Calculated properties

Within r2SCAN+rVV10, the reaction CH3* + H* → CH4(g) (recombinative desorption) at the two atoms of the upper terrace's last dimer (Si-CH3 and Si-H) on Si(001)-(2×1):H surface with SB steps of the rebonded type, bare only at the reaction site (4.73 nm² surface cell) (remark: not checked against measurements; a bare dimer is flat rather than buckled in some state) is found to have a reaction energy with products at infinite separation of 1.85 eV, a reaction energy with products still adsorbed of 1.72 eV and an energy required to desorb the gaseous product of 0.13 eV.
Within HSE06 on r2SCAN geometries, an O atom (bonded to 3 Ga; 2.71 Å from the defect) at interstitial H (charge +1; as a hydroxyl; nearest metals Ga at 2.4 Å, Ga at 2.6 Å, Ga at 2.7 Å, In at 2.8 Å and In at 2.9 Å) in amorphous indium gallium oxide with an atomic In:Ga ratio of 1:5 (remark: such values missed their lab check; a learned potential made the glass) is found to have a C_Q (e²qQ/h) of ¹⁷O of 4.79 MHz.
Within ωB97M-V//ωB97X-D3(BJ), gaseous Pt(NH2)(acac) (name: (acetylacetonato)(amido)platinum) is found to have a Pt 5d weight in the hole orbital created by vertical ionization of 56 %, a Pt 6s weight in the hole orbital created by vertical ionization of 22 %, a N 2p weight in the hole orbital created by vertical ionization of 11 %, an O 2p weight in the hole orbital created by vertical ionization of 4 % and an rms radius of the orbital vacated by ionization without geometry relaxation of 1.4 Å.
gaseous GeH2(iPr) (name: dihydrido(isopropyl)germanium) was studied in binary-encounter-Bethe (BEB) theory on G0W0 levels//ωB97X-D3(BJ) (remark: this method missed its lab check), where its peak electron-impact total ionization cross section (TICS) equals 13.7 Å².
Within r2SCAN+rVV10, the reaction Sc-O + HF → Sc-F + H-O of one molecule with one Sc-O bond in amorphous Sc2O3 (at one 2.03 Å bond picked as typical, with the attacked Sc bonded to 6 O, and the leaving O to 4 Sc at angles of 92°, 98° and 119° to the bond) (remark: this method missed its lab check on reaction energies; a learned potential made the glass; other bonds change too; the search is unsure in glasses with a metal; the molecule falls apart with no barrier; the attacked bond doesn't fully break; includes a lasting rearrangement of the glass) is found to have a ΔG_rxn (25 °C, each gas at 1 bar) of 0.31 eV, a ΔG_rxn (400 °C, each gas at 1 bar) of 0.91 eV and a ΔG_rxn (900 °C, each gas at 1 bar) of 1.70 eV.
A P_Si-B_Si pair in hafnon (hafnium silicate) (charge state 0, Cs symmetry) was studied in PBEsol at r2SCAN's lattice, where its average distance between the defect P atom and 4 neighboring O atoms equals 1.549 Å and its average distance between the defect B atom and 4 neighboring O atoms equals 1.512 Å.
Within PBEsol on HSE06 geometries, a C_Si-B_Si pair in β-silicon carbide (3C polytype, charge 0, spin 1/2, about Cs symmetry, nucleus: Si with 4 C at 1.88 to 1.92 Å, 4.32 Å from the atom with the most spin) (remark: the isotropic part lacks core polarization) is found to have a ²⁹Si a_iso of -10.7 MHz and a ²⁹Si dipolar hyperfine coupling T (A∥ = a_iso + 2T) of -1.93 MHz.
A Re_Ga center in β-gallium oxide [C2/m] (charge +3, spin 1/2, on the Ga site with 6 O at a mean 2.00 Å, about Cs symmetry, nucleus: Ga with 4 O at 1.80 to 1.99 Å, 3.44 Å from the atom with the most spin) was studied in PBEsol on HSE06 geometries, where its nuclear quadrupole coupling constant (NQCC) of gallium-69 equals 48.2 MHz and its local spin population from Voronoi analysis equals 0.000 electrons.
Na on Sr's site next to Sc on Ti's site in tetragonal SrTiO3 [I4/mcm] (charge -1, spin 1/2, about C1 symmetry, nucleus: Na with 9 O at 2.52 to 2.89 Å, part of the defect, 2.74 Å from the atom with the most spin) was studied in PBEsol on HSE06 geometries (remark: this charge is never the stable one; some of the distortion may be the host's own; the isotropic part lacks core polarization), where its isotropic part of the sodium-23 hyperfine tensor equals -2.97 MHz and its axial component (A∥ − A_iso)/2 of the sodium-23 hyperfine tensor equals 0.45 MHz.
the reaction Mo(CO)6(g) + N2H4(g) → MoN(s) + 6 CO(g) + 1/2 H2(g) + NH3(g) was studied in r2SCAN+rVV10//rev-vdW-DF2 (remark: this method missed its lab check, putting depositions too far uphill), where its E_elec(products) − E_elec(reactants) equals 3.03 eV, its Gibbs free energy of reaction at 200 °C and 1 bar partial pressure of each gas equals -1.11 eV, its Gibbs free energy of reaction at 300 °C and 1 bar partial pressure of each gas equals -1.87 eV and its Gibbs free energy of reaction at 400 °C and 1 bar partial pressure of each gas equals -2.62 eV.
An O atom (bonded to 3 In and 1 Zn; 2.62 Å from the defect) at an O vacancy (charge +2; the missing O was bonded to 3 In; nearest metals In at 2.3 Å, In at 2.5 Å, In at 2.8 Å, In at 3.0 Å and In at 3.1 Å) in In-Ga-Zn oxide (amorphous, 4:1:1 metal atomic ratio) was studied in DFT (r2SCAN) (remark: not checked against measurements; a learned potential made the glass; without the cell's charged background, about 0.2 eV higher per unit of positive charge; with the core hole its sign may differ), where its ΔE_B(O 1s, initial state) with respect to the pristine-film O average equals 0.64 eV and its ΔE_B(O 1s, initial state) with respect to the same site in the defect-free cell equals 0.42 eV.
HCHO* decomposition to CH2* + O* over Ir(111) in the presence of coadsorbed ethylcyclopentadienyl (EtCp) at 1.9 nm⁻² (surface cell area 1.61 nm²) was studied in rev-vdW-DF2 (remark: not checked against measurements; an adsorbed state may be short-lived), where its reaction energy with each species adsorbed separately equals -0.16 eV.
A Ru_Al center in alpha-alumina [R-3c] (charge +2, spin 3/2, about C3 symmetry, nucleus: O with 3 Al at 1.91 to 2.08 Å and 1 Ru at 1.96 Å, 1.96 Å from the atom with the most spin, mean of 3 alike) was studied in DD-PBE0 on HSE06 geometries, where its ¹⁷O isotropic hyperfine coupling constant equals -2.02 MHz, its ¹⁷O anisotropic HFCC A_aniso (A∥ = A_iso + 2A_aniso) equals 2.73 MHz, its quadrupolar coupling constant χ of oxygen-17 equals -3.71 MHz and its local spin population from Voronoi analysis equals 0.065 electrons.
V_Si near the SiO2/Si(111) interface (4.9 Å deep on the Si side of interface 1, 4 Si bonds at the site) was studied in DFT (r2SCAN) (remark: one site in one model; a nearby site is lower; a lower state of another sort isn't counted; the same calculation in HSE06 missed its lab check), where its thermodynamic transition level ε(0/-1) relative to the Si valence band maximum equals 0.60 eV.
diffusion of the interstitial C along the coincidence interface of Al3Sc(111) with Ru(0001) (heterointerface cell of 3:13 surface cells at 16.1°, Ru lattice strained to fit by 2.7% and 2.7%) was studied in DFT (r2SCAN) (remark: this method missed its lab check; an idealized interface), where its migration barrier along [10-1] equals 1.55 eV, its migration barrier along [-12-1] equals 1.55 eV, its minimum migration barrier over directions, relative to the bulk value equals -0.42 eV and its migration barrier in the easiest direction minus the bulk's, plus the segregation energy equals -0.95 eV.
S trapped at a vacancy of Ir in IrSi [Pnma] (S next to 4 Si and 1 Ir) was studied in PBEsol on rescaled r2SCAN geometries (remark: not checked against measurements), where its interstitial S–vacancy binding energy without zero-point correction (positive = attractive) equals 2.46 eV and its energy released when the vacancy captures an interstitial S atom (positive if exothermic, with r²SCAN zero-point correction) equals 2.48 eV.